First-principles data

Task: estimate the r2SCAN+rVV10 result for C₁₂H₉FN₂O in Cc, no. 9.
Answer: shortest H–N distance 1.03 Å, shortest C–H distance 1.08 Å, shortest C–O distance 1.23 Å, shortest C–N distance 1.34 Å, shortest C–F distance 1.35 Å and first-neighbor distance r(C–C) 1.38 Å

Q: What does r2SCAN+rVV10 give for YPo in Fm3̄m, no. 225?
A: The CIE L* is 50, the a* is 27, the CIELAB b* is -1 and the C* (CIELAB color) is 27.